Calculated properties

With PBE, we obtain for Ca2YInTe5 (P21) a mean distance from the Ca site to its 8 nearest neighbours of 3.450 Å.